We ran HSE06 hybrid DFT on V_O–N complex near the a-SiO$_{2}$/a-InGaZnO$_{4}$ interface (depth in a-SiO$_{2}$ = 0.3 Å, relative to interface 1) (remark: one site in one model; not checked against measurements) and found that its energy required to remove the N atom to a free neutral atom at fixed defect charge 0 is 4.91 eV.